DFT results

[MACE-MPA-0 (machine-learned potential)] MgZn2O3 [R3], +2.4% biaxial strain in the (0001) plane, other dimensions held: strain energy per atom = 12.16 meV per atom, average in-plane stress (tensile positive) = 6.145 GPa